{"compound": "BaMg2Sb2", "space_group": "P-3m1", "system": "Ni substituting for Mg (Ni(Mg))", "method": "r²SCAN+rVV10 with HSE06 band edges", "ZPL for capture of a valence-band hole (initial charge state -1) [eV]": 0.81, "reorganisation energy λ for hole capture by a centre of charge -1 [eV]": 0.15, "PL peak position for radiative hole capture by the -1 charge state [eV]": 0.67, "luminescence band width at room temperature for capture of a hole by the defect with charge -1 [eV]": 0.20}
{"compound": "NaPrTe2", "space_group": "Fd-3m", "system": "Pr vacancy (V(Pr)), in the growth limit that most favours this defect", "method": "r²SCAN+rVV10 with HSE06 band edges", "remark": "further charges may be stable", "defect formation energy at mid-gap [eV]": 2.24}
{"compound": "lindbergite (MnC2O4·2H2O)", "system": "(2 0 -1) surface, outermost layer 2 H, subsurface O, from the bulk band edges", "method": "r²SCAN+U+rVV10", "ionization energy [eV]": 5.08}
{"compound": "Cd0.233Sr0.767CN2", "space_group": "R-3m", "system": "configurationally random alloy", "method": "DFT-r2SCAN", "ΔE_mix [meV atom⁻¹]": 10.7, "interaction parameter Ω [eV per shared site]": 0.240, "density [g/cm3]": 3.44, "departure of the cell volume from Vegard's law (positive if larger) [%]": -0.5}
{"compound": "Mg3SeS2", "space_group": "Immm", "system": "(0 1 0) surface, outermost layer Mg3SeS2, subsurface Mg3SeS2, from the bulk band edges", "method": "DFT-HSE06", "electron affinity (EA) [eV]": 2.38}
{"compound": "Ba3CaZn2", "space_group": "P4mm", "system": "(100) surface, ending in half a plane of Ba2Zn over BaCaZn", "method": "DFT-r2SCAN", "surface energy σ [J/m2]": 0.55}
{"compound": "beryllia (BeO)", "system": "vacancy-assisted diffusion of substitutional N on O sites, wurtzite, q = -1", "method": "CCSD(T) embedded in RPA+", "remark": "At the highest saddle the closed shell isn't the lowest electronic state; A doubles amplitude reaches 0.18, so one determinant may be a poor start; this method missed its lab check", "E_mig (within the (0 0 1) plane) [eV]": 5.42}
{"compound": "tetragonal double perovskite Sr2GaSbO6", "system": "Ga vacancy (V(Ga))", "method": "r²SCAN with HSE06 band edges", "zero-phonon energy for electron capture at a centre of charge -2 [eV]": 1.70, "Franck–Condon shift for electron capture at charge -2 [eV]": 1.34, "⟨ħω⟩ (e⁻ capture, initial q = -2) [meV]": 52, "Huang–Rhys factor (lower bound) for electron capture in the -2 charge state": 26.0, "classical electron capture barrier ΔEb (initial charge -2) [eV]": 0.02}
{"compound": "gallium(III) arsenide (GaAs)", "system": "Zn–vacancy defect pair (Zn(Ga)–V(Ga))", "method": "DFT-HSE06", "remark": "the host may rearrange around Zn_Ga–v_Ga(-1); Zn_Ga–v_Ga can rearrange into a lower defect", "defect magnetic moment μ in the q = -1 state [μ_B]": 1}
{"compound": "Al0.867Rh0.133P", "space_group": "F-43m", "system": "configurationally random alloy", "method": "DFT-r2SCAN", "⟨dNN(Al–P)⟩ [Å]": 2.37, "⟨dNN(Rh–P)⟩ [Å]": 2.28}
{"compound": "Mg2CdO3", "space_group": "P-3m1", "system": "O interstitial (O(i))", "method": "DFT-HSE06", "E(+/0) - E_VBM [eV]": 0.43, "E_CBM - E(+/0) [eV]": 3.22}
{"compound": "ZnIn2SeS3", "space_group": "P2/m", "method": "r²SCAN+rVV10", "layer thickness d (between outermost atomic centres) [Å]": 9.56, "layer-to-layer distance in the crystal [Å]": 12.55, "shortest interlayer contact distance d_min [Å]": 3.77}
{"compound": "ordered In0.5Al0.5N", "space_group": "Pmc2_1", "system": "Si substituting for Al (Si(Al)), reservoirs: phases into which the host would decompose", "method": "r²SCAN with HSE06 band edges", "remark": "further charges may be stable", "energy of formation for net charge +1 with the electron chemical potential at the VBM [eV]": -1.94, "energy of formation for net charge 0 with the electron chemical potential at the VBM [eV]": 0.54}
{"compound": "VO(S2O7)(SO4)", "space_group": "P-1", "system": "(0 1 0) surface, outermost layer O, subsurface 4 O, from the bulk band edges", "method": "r²SCAN+rVV10", "electron affinity (EA) [eV]": 8.63}
{"compound": "Ag2CdZn3Ga2S8", "space_group": "P1", "system": "Li substituting for Zn (Li(Zn)), 1a site, fractional coordinates 0.49, 0.83, 0.76, growth limit where the defect forms most readily", "method": "r²SCAN with HSE06 band edges", "energy of formation for net charge +1 with the electron chemical potential at the VBM [eV]": 1.26, "energy of formation for net charge 0 with the electron chemical potential at the VBM [eV]": 1.15, "energy of formation for net charge -1 with the electron chemical potential at the VBM [eV]": 1.28}
{"compound": "Sr3Al2As4", "space_group": "C2/c", "system": "Se substituting for As (Se(As)), site (0.16, 0.08, 0.57), multiplicity 8, Wyckoff letter f", "method": "DFT-HSE06", "E(+/0) - E_VBM [eV]": 1.74, "E_CBM - E(+/0) [eV]": 0.04}
{"compound": "clinopyroxene magnesium metagermanate", "space_group": "C2/c", "system": "antisite Mg on the Ge sublattice (Mg(Ge))", "method": "r²SCAN with HSE06 band edges", "ZPL for capture of a valence-band hole (initial charge state -2) [eV]": 2.67, "reorganisation energy λ for hole capture by a centre of charge -2 [eV]": 1.05, "mean phonon energy ħω for hole capture at q = -2 [meV]": 46, "lower-bound estimate of the Huang–Rhys parameter S for hole trapping in charge state -2": 22.8, "classical nonradiative hole-trapping barrier (defect charge -2 before capture) [eV]": 0.62, "PL peak position for radiative hole capture by the -2 charge state [eV]": 1.61}
{"compound": "BaAlNbO5", "space_group": "C2/c", "system": "La substituting for Ba (La(Ba))", "method": "r²SCAN with HSE06 band edges", "remark": "further charges may be stable; Its formation energy is below zero at every Fermi level, so either the crystal takes up this defect in bulk, or a competing phase that would limit it isn't listed", "number of unpaired spins in charge state +1": 0.00, "number of unpaired spins in charge state 0": 1}
{"compound": "VSbO4", "space_group": "I41md", "system": "(101) surface, ending in half a plane of O over SbO2, from the bulk band edges", "method": "DFT-HSE06", "ionization energy [eV]": 6.00}
{"compound": "m-hafnium dioxide", "system": "Ca–Mg defect pair (Ca(Hf)–Mg(Hf))", "method": "DFT-HSE06", "remark": "Ca_Hf–Mg_Hf(-4) may not be converged", "metastable E(3-/4-) - E_VBM [eV]": 1.94, "metastable E_CBM - E(3-/4-) [eV]": 3.75}
{"compound": "lithium hexatitanate (Li2Ti6O13)", "space_group": "C2/m", "system": "antisite Li on the Ti sublattice (Li(Ti)), most favourable growth environment for this defect, position 4i, (x, y, z) = (0.23, 0, 0.77)", "method": "r²SCAN with HSE06 band edges", "defect formation energy at mid-gap [eV]": 2.09}
{"compound": "ordered NiGe0.75Si0.25", "space_group": "Pm", "system": "(1 0 0) surface, outermost layer Ge, subsurface 2 Ni", "method": "DFT-r2SCAN", "electron work function [eV]": 4.82}
{"compound": "C10H8Cl4O6Pb", "space_group": "C2/c", "system": "H vacancy (V(H)), site (0.23, 0.42, 0.75), multiplicity 8, Wyckoff letter f", "method": "r²SCAN+rVV10 with HSE06 band edges", "E(+/0) - E_VBM [eV]": 2.58, "E_CBM - E(+/0) [eV]": 2.09, "E(0/-) - E_VBM [eV]": 3.52, "E_CBM - E(0/-) [eV]": 1.15}
{"compound": "Zr3Ge", "space_group": "P42/n", "system": "dilute B solute on Ge's site", "method": "DFT-r2SCAN", "remark": "with a chemical potential of -2.42 eV for the replaced atom", "heat of solution with respect to the pure elemental solute [eV]": -0.78}
{"compound": "beta-KBiSe2", "system": "(10-14) surface, outermost layer Se, subsurface KBi, from the bulk band edges", "method": "r²SCAN+rVV10", "electron affinity (EA) [eV]": 3.41}
{"compound": "3R-AgScO2", "system": "(01-12) surface, outermost layer O, subsurface AgSc", "method": "DFT-r2SCAN", "surface energy σ [J/m2]": 0.85}
{"compound": "MgHfRhIn", "space_group": "P4mm", "system": "(1 0 1) surface, outermost layer In, subsurface Hf", "method": "DFT-r2SCAN", "electron work function [eV]": 4.23}
{"compound": "PdSbSe", "space_group": "P213", "system": "(110) surface, ending in Se over Pd2SbSe", "method": "DFT-r2SCAN", "surface energy σ [J/m2]": 0.72}
{"compound": "Cu2ZnIn2S5", "space_group": "Cm", "system": "In vacancy, site 2a at 0.8 0 0.82, in the growth that favours it most", "method": "r²SCAN with HSE06 band edges", "remark": "further charges may be stable", "defect formation energy at mid-gap [eV]": 1.50}
{"compound": "Mg4ZrN4", "space_group": "P-1", "system": "Mg interstitial (Mg(i))", "method": "r²SCAN with HSE06 band edges", "remark": "further charges may be stable", "number of unpaired spins in charge state +2": 0.00, "number of unpaired spins in charge state +1": 1}
{"compound": "CoPt8", "space_group": "I4/mmm", "system": "(3 0 1) surface, outermost layer CoPt8, subsurface CoPt8", "method": "DFT-r2SCAN", "magnetic moment within the atomic spheres of the uppermost Co atoms [μ_B]": 2.38}
{"compound": "ordered W0.5Mo0.5S2", "space_group": "P-6m2", "system": "interstitial H (H(i)), in the growth limit that most favours this defect", "method": "r²SCAN+rVV10 with HSE06 band edges", "remark": "further charges may be stable", "defect formation energy at mid-gap [eV]": 2.06}